Computed values

[PBEsol on r²SCAN geometries] CHf [Fm-3m, no. 225], Au solute, rich limits set by the pure elements or spontaneous vacancies, ignoring other compounds (remark: the same calculation in r2SCAN missed its lab check): equilibrium activation energy of diffusion by C vacancies, from its most stable site (Hf-rich) = 3.62 eV, equilibrium activation energy of diffusion by C vacancies, from its most stable site (C-rich) = 4.84 eV
[optB86b-vdW on r²SCAN geometries] CZr [Fm-3m, no. 225], Zn solute, rich limits set by the pure elements or spontaneous vacancies, ignoring other compounds (remark: the same calculation in r2SCAN missed its lab check): equilibrium activation energy of diffusion by C vacancies, from its most stable site (Zr-rich) = 3.18 eV, equilibrium activation energy of diffusion by C vacancies, from its most stable site (C-rich) = 4.37 eV